{"compound": "TaNb2MoS8", "space_group": "Pmm2", "system": "at 0.5 GPa", "method": "LDA", "density of states within about 0.4 eV of the Fermi level [states/eV per atom]": 0.587}